[rev-vdW-DF2] cubic FeWV2 (#225), Nb_{V} defect, 1 of 16 replaced: electronic DOS in a window of about ±0.4 eV centered on the Fermi energy = 0.905 states/eV per atom